Calculated properties

rutile SnO2 (P42/mnm), Fe on Sn's site, charge -1, 5 unpaired electrons by r2SCAN + T-matrix (remark: not checked against measurements; the defect's scattering is probably a little low; a charged defect's resonance can depend on the cell's size; leaves out scattering by the defect's spin or reorientation) => lowest resonant phonon-scattering frequency (sharp or broad, from the scattering phase shifts) 4.1 THz
gas-phase reaction AlH(CH3)I + HI → AlHI2 + CH4 by transition-state theory with Eckart tunneling on r2SCAN-D4//ωB97X-D3(BJ) (remark: the same calculation in ωB97M-V missed its lab check on rates) => log10 of the rate constant in cm³ molecule⁻¹ s⁻¹ (100 °C, high-pressure limit) -13.6, log10 of the rate constant in cm³ molecule⁻¹ s⁻¹ (200 °C, high-pressure limit) -13.5, log10 of the rate constant in cm³ molecule⁻¹ s⁻¹ (300 °C, high-pressure limit) -13.5, log10 of the rate constant in cm³ molecule⁻¹ s⁻¹ (400 °C, high-pressure limit) -13.4
the reaction SiH3CH3* → SiH2CH3* + H* on Si-terminated NbSi2(10-12) precovered with 6.5 Br per nm², 1.53 nm² cell by harmonic transition-state theory on RPBE//rev-vdW-DF2 (remark: the surface itself rearranges; an adsorbed state may be short-lived; the reactant is unbound in this method, so this means little) => log10 of the forward rate constant in s⁻¹ (200 °C) -0.8, log10 of the forward rate constant in s⁻¹ (300 °C) 1.2, log10 of the forward rate constant in s⁻¹ (400 °C) 2.7
the reaction cyclo[CH(SiCl2)CHCHCHCH]* → cyclo[CH(SiCl)CHCHCHCH]* + Cl* on Si/Ti-terminated C54-TiSi2(131) (axes a < b < c) by RPBE//rev-vdW-DF2 (remark: not checked against measurements) => reaction energy (each species adsorbed separately) -0.49 eV
aqueous [Fe(C2H3N3)2(H2O)4]²⁺, octahedral, quintet, ligand bound by 2 ring N, protonated at ring N ×2; ligand, in any protonation state: 1,2,4-triazole by B3LYP-D4/C-PCM with no outer waters => O-H bond length of the most positive H 0.971 Å, zero-point energy 581.8 kJ/mol, coordination number of Fe 6
regular C-C bond near the SiO2/4H-SiC interface (polar faces, model 4), 1.1 Å into the 4H-SiC from interface 1, the Si face, (0001), of 4H-SiC against SiO2, total charge +1, reaction: among the atoms of C-H-C, a step that breaks C-H and forms C-C and O-H by HSE06 + transition-state theory with a kT/h prefactor (remark: one path at one site in one model; a more direct path may be much lower; not checked against measurements) => log10 of the zero-point-corrected forward rate per second (at 125 °C) -1.5, log10 of the zero-point-corrected forward rate per second (at 400 °C) 4.6
Lu-doped antipolar orthorhombic Pbca Hf0.5Zr0.5O2 with 6.25% Lu on the cation sites and 1.56% charge-compensating O vacancies on the O sites, coherent with the (001) plane of the polar phase at 0% biaxial strain, in its own most stable orientation, one SQS supercell (Hf15Zr15Lu2O63) by r²SCAN (remark: not checked against measurements) => energy relative to the polar Pca21 film -8.3 meV per formula unit
α-cristobalite SiO2(101) with 4.9 single silanols per nm², band of the Si-O stretch of OH bonded to Si (mixed with the motion of the slab's own bonds; the lower in wavenumber of 2 such; one mode per cell) at the reacting site after the step O-SiMe3* + ZrCl4 → O-ZrCl3* + SiMe3Cl (earlier: SiMe3(NMe2) binds at O-H and loses NMe2 as HNMe2), 1.6 nm² cell by r2SCAN+rVV10 (remark: not checked against measurements; the product may have lower forms) => infrared intensity (per cell, field normal to the surface) 32 km/mol
the gas-phase ligand exchange Rh(acac)(cod) + BCl3 → Rh(cod)Cl + BCl2OC(CH3)(CHC(CH3)(O)), acac: acetylacetonate, cod: 1,5-cyclooctadiene by r2SCAN-D4//ωB97X-D3(BJ) (remark: not checked against measurements) => transition-state enthalpy at 298 K (relative to the separated reactants, singlet path, step 1 of 2) -6.2 kJ/mol
O vacancy near the SiO2/polar-Al0.25Ga0.75N interfaces, within amorphous SiO2, 4.4 Å from interface 1 (Al0.25Ga0.75N (0001), metal face, against SiO2), 2 Si neighbours at the site by HISS (remark: one site in one model; includes a wider rearrangement of the stack; not converged with the cell's size; the same calculation in HSE06 missed its lab check) => effective correlation energy U (charge +1) 0.84 eV
isolated Au adatom on strained Cu(110) (in-plane εxx = εyy = −1.5%) by r2SCAN+rVV10 (remark: this method missed its lab check on metal adatoms) => adsorption energy from the free atom (negative if bound) -3.981 eV
the reaction Rh(acac)(cod)* + O* → Rh(CH3C(O)CHC(CH2)O)(cod)* + OH* on Rh(100), acac: acetylacetonate, cod: 1,5-cyclooctadiene by rev-vdW-DF2 => C-H distance in the transition state (breaking bond) 1.37 Å, H-O distance in the transition state (forming bond) 1.35 Å, magnitude of the transition state's imaginary frequency (rigid slab) 1527 cm-1, net Bader charge on the adsorbate in the transition state -1.01 e, zero-point correction to the forward barrier -0.13 eV
Ge–H bond of GeH(SiH3)2–H, a SiGe cluster model, cleaved by water with NH3 assisting, in water, 3 more waters included explicitly, 1 mol dm⁻³ etchant, proceeds directly with no adduct by ωB97M-V/SMD//B3LYP-D4 (remark: this method missed its lab check) => Gibbs energy of the reactant complex relative to the separated reactants (25 °C) 28.7 kJ/mol, Gibbs energy of the transition state relative to the separated reactants (Ge-O forms, Ge-H breaks and H transfer, 25 °C) 146.5 kJ/mol, Gibbs energy of the product complex relative to the separated reactants (25 °C) 32.7 kJ/mol
a regular Hf-O bond near the interface of HfO2 on Ge(001), 1.8 Å into the amorphous HfO2 from interface 1, the upper (001) face of Ge against HfO2, total charge 0, reaction: among the atoms of Hf-O + H2O, a step that breaks Ge-Ge, O-Hf, O-Hf, Hf-O and O-H and forms Ge-O, Hf-O, Hf-O and O-H by HISS (remark: one path at one site in one model; an end point may not be fully relaxed; the path dips below its start; not checked against measurements) => reaction energy (final less initial state) -0.94 eV
the reaction Ir(MeCp)(chd)* → Ir(MeCp)* + chd* on Ir(211) precovered with 7.7 O per nm², 1.82 nm² cell, chd: 1,3-cyclohexadiene by r2SCAN+rVV10//rev-vdW-DF2 (remark: the same calculation in rev-vdW-DF2 missed its lab check on clean surfaces' barriers; the barrier may be far too high, as the path may not begin at the reactant's lowest pose; any barrier to entering the layer is left out; DFT didn't follow the whole path) => energy of the transition state relative to the gas-phase reactant -1.77 eV
CH3CHC* → CH2CHC* + H* on Pt(111) by harmonic transition-state theory on RPBE//rev-vdW-DF2 => log10 of the forward rate constant in s⁻¹ (200 °C) 3.6, log10 of the forward rate constant in s⁻¹ (300 °C) 5.2, log10 of the forward rate constant in s⁻¹ (400 °C) 6.4, log10 of the backward rate constant in s⁻¹ (300 °C, per site at unit coverages) 8.0